Computed values

Ti2CN (I41/amd), Mn on N's site, an ordered alloy
functional: r2SCAN
Bader charge of Mn: -0.38 e
magnetic moment of Mn: 1.35 μB
relaxation volume: 11.7 Å³
shortest Mn-Ti distance: 2.10 Å
shortest Mn-C distance: 2.18 Å
shortest Mn-N distance: 2.22 Å